DFT results

Formula	Symmetry	Theory	Remark	Result
CrZn13	C2/m	SevenNet-l3i5 (machine-learned potential)	without LO-TO splitting	highest zone-center phonon frequency 267 cm⁻¹
Au2MnSn	Fm-3m	PBEsol	-	net magnetic moment 1.04 μB per atom